Simulation summary

According to r2SCAN, C on O's site near the interface of amorphous HfO2 on amorphous InGaZn4O7 (6.2 Å into the amorphous InGaZn4O7 from interface 1) (remark: one site in one model; a metastable level in HSE06; the glass itself may hold the carrier; includes a wider rearrangement of the stack; an unsure charge correction; the same calculation in HSE06 missed its lab check) has a +5/+4 CTL referenced to the VBM of amorphous InGaZn₄O₇ of 0.21 eV.
According to TASK, interstitial carbon near the interface between amorphous Al₂O₃ and the underlying amorphous InGaZn₄O₇ (1.3 Å into the amorphous Al2O3 from interface 2, bonded to 2 O + 1 Zn at charge +2, bonded to 1 Al + 1 In + 2 O at charge 0) (remark: one site in one model; includes a wider rearrangement of the stack; not converged with the cell's size; its depth differs with its charge; the same calculation in HSE06 missed its lab check) has a +2/0 CTL referenced to the VBM of amorphous InGaZn₄O₇ of 2.22 eV.